Computed values

| Formula | Symmetry | System | Method | Remark | Result |
|---|---|---|---|---|---|
| Ti$_{3}$Ga | Pmmn | - | HISS | - | N(E) within ~0.2 eV of E$_{F}$ 0.466 states/eV per atom |
| AgPb$_{2}$ClBr$_{4}$ | C2/m | - | DFT-HSE06 | - | theoretical max. energy gap near E$_{F}$ 3.060 eV; theoretical energy of the lowest unoccupied state relative to the highest occupied state 3.060 eV |
| ordered CdS$_{0.8}$Se$_{0.2}$ | Cm | neutral Se on the S site (Se$_\text{S}$) (site 2 of 4), 30-atom cell, from the pure elements | MACE-MPA-0 (machine-learned potential) | - | energy of formation 0.03 eV |
| Cu$_{2}$CrS$_{4}$ | - | two-dimensional structure | vdW-DF2 | - | IP 5.68 eV |
| Y$_{8}$As$_{3}$PS$_{4}$ | R$\bar{3}$m | neutral As on the S site (As$_\text{S}$) (site 2 of 2), 32-atom cell, from the pure elements | optPBE-vdW | doubtful: it includes the strain energy of another functional's geometry | energy of formation 1.15 eV |
| Hf$_{2}$Sn$_{2}$PtSe$_{10}$ | - | two-dimensional structure | DFT-PBEsol | - | theoretical max. energy gap near E$_{F}$ 0.796 eV; theoretical energy of the lowest unoccupied state relative to the highest occupied state 0.796 eV |
| Nb$_{2}$Mn$_{3}$Ge | R$\bar{3}$m | - | DFT-HSE06 | doubtful: the cell isn't fully relaxed | N(E) within ~0.4 eV of E$_{F}$ 0.606 states/eV per atom; electron spin polarization in an energy window around E$_{F}$ 5.93 %; isotropic shear modulus μ (Hill approximation) 83.43 GPa; isotropic Young's modulus in the Voigt–Reuss–Hill (VRH) scheme 207.8 GPa; second-order elastic constant C$_{11}$ 242.8 GPa; second-order elastic constant C$_{12}$ 74.77 GPa |
| RuIr3 | R-3m | - | DFT-r2SCAN | - | V/N 14.1 Å3/atom |
| MnPtSeS3 | Pm | - | DFT (LDA) | not the ground state | net magnetization 0.49 Bohr magnetons per atom |
| Ti$_{4}$MoBi(010) | C2/m | 6.8 Å film | MS-B86bl | - | theoretical E$_{gap}$ 0.00 eV |
| MnCu$_{2}$In | Fm$\bar{3}$m | - | r2SCAN+rVV10 | - | N(E) within ~0.4 eV of E$_{F}$ 0.324 states/eV per atom; electron spin polarization in an energy window around E$_{F}$ -17.93 %; maximum site-projected spin moment 4.031 Bohr magnetons |
| Be$_{12}$Fe | I4/mmm | neutral Fe on the Be site (Fe$_\text{Be}$) (12-fold site), 52-atom cell, Be-rich | DFT-PBEsol | - | energy of formation 0.91 eV |
| Ti$_{3}$GaN(100) | P4/mbm | 14.1 Å film | r2SCAN+SOC | doubtful: it includes the strain energy of another functional's geometry | surface energy 2.21 J/m2 |
| GaAlS$_{2}$Se(010) | Cm | 5.6 Å film | WC | doubtful: the cells may differ in a second way, such as a distortion that only some of them made, so their differences needn't come from the stated change | electron affinity (EA) 3.81 eV |
| ZnV$_{2}$O$_{4}$ | R3m | neutral O-site vacancy (v$_\text{O}$) (site 4 of 4), 28-atom cell | r2SCAN+D3(BJ)-ATM | - | total spin moment per cell 16 Bohr magnetons; maximum site-projected spin moment 1.663 Bohr magnetons |
| Fe3Ni4Ga | I4/mmm | (100) surface, 3.5 Å film | DFT-r2SCAN | - | theoretical E$_{gap}$ 0.00 eV |
| magnesium tetraphosphide | P$\bar{1}$ | - | r2SCAN+rVV10 | - | theoretical max. energy gap near E$_{F}$ 0.735 eV; theoretical energy of the lowest unoccupied state relative to the highest occupied state 0.735 eV |
| Ba$_{2}$Sr$_{3}$Ga$_{5}$Sn | P$\bar{6}$m2 | As substitutional on Sn (As$_\text{Sn}$), 1 in 4 | r2SCAN+SOC | doubtful | N(E) within ~0.4 eV of E$_{F}$ 0.265 states/eV per atom |
| Zr$_{2}$TiSe$_{6}$ | P$\bar{3}$1m | - | HSE06+D3 | - | theoretical E$_{gap}$ 0.68 eV |
| cadmium chloride | R$\bar{3}$m | two-dimensional structure, 5 layers | PBEsol+D3(BJ) | - | electron affinity (EA) 4.50 eV |
| Ba$_{3}$Pd$_{3}$Cu | - | (001)-cut slab, about 15 Å thick (on the ordered crystal's own axes), with Pt for the outermost Pd | DFT-HSE06 | - | electron work function 2.31 eV |
| Cu2ZnGeS2Se2 (110) surface | Pmn21 | 10.0 Å film | rSCAN | doubtful: it includes the strain energy of another functional's geometry | surface energy 0.30 J/m2 |
| CdGa4O7 | C2/c | - | DFT-r2SCAN | - | enthalpy of formation -1.94 eV/atom |
| Pd2Au3In | Fddd | neutral In vacancy, 36-atom cell, from the pure elements | GAM | doubtful: it includes the strain energy of another functional's geometry | energy of formation 1.91 eV |